Computed values

- B1 In2 N1 P2 in Cm, -2.25% [001] uniaxial strain, lateral dimensions fixed: revTPSS density of states within about 0.2 eV of the Fermi level 0.042 states/eV per atom
- C1 Co3 Zn1 in Pm-3m: DFT (PBEsol) energy of formation -0.07 eV per atom
- Bi2 Ge1 S5 Sn1 in R3m: rVV10 (remark: doubtful: differences from other cells or methods may come from unequal k-meshes, smearings or other settings; without LO-TO splitting) top optical phonon 263 cm⁻¹
- Hg7 S2 Te5 in R3m: PET-MAD-S 1.6 (machine-learned potential) energy of formation -0.18 eV per atom
- SnBi4S7 in P-3m1, +2.4% uniaxial strain along [11-20]: DFT (LDA) energy relative to the unstrained cell 3.241 meV/atom, uniaxial stress, positive in tension 1.788 GPa
- Hf1 N4 Nb1 Ti2 in Cmmm: TM energy of formation -1.66 eV per atom
- Cl1 Na1 O2 in C2/c, uniaxially strained by -0.5% along [001]: hybrid DFT (HSE06) calculated smallest direct gap 4.283 eV
- ZrHf2W in P4/mmm: DFT (r2SCAN) volume 20.6 Å³ per atom